Simulation summary

- low-density a-InGaZnO4 model with ρ = 5.24 g·cm⁻³, O atom (bonded to 2 Ga and 2 Zn; 3.83 Å from the defect) at an O vacancy holding one H (charge +1; as H on metal; the missing O was bonded to 2 In and 2 Zn; nearest metals In at 2.0 Å, Zn at 2.2 Å, In at 2.2 Å, Zn at 2.3 Å and Ga at 3.4 Å): r²SCAN (remark: such values missed their lab check; a learned potential made the glass; the sign means little, as η is near 1) NQCC C_Q for ¹⁷O 3.02 MHz, asymmetry η_Q of the quadrupole coupling tensor 0.97